Simulation summary

At the derived from the RPA on formation and cohesion (on r2SCAN's orbitals) level, SnS6 (#2) shows a formation energy per sulfur atom in the random phase approximation of -0.23 eV.

At the derived from the RPA on formation and cohesion (on r2SCAN's orbitals) level, TaNbW2S8 (#25) shows a formation energy per sulfur atom in the random phase approximation of -1.50 eV.

At the derived from the RPA on formation and cohesion (on r2SCAN's orbitals) level, SnS3 (#11) shows a formation energy per sulfur atom in the random phase approximation of -0.49 eV.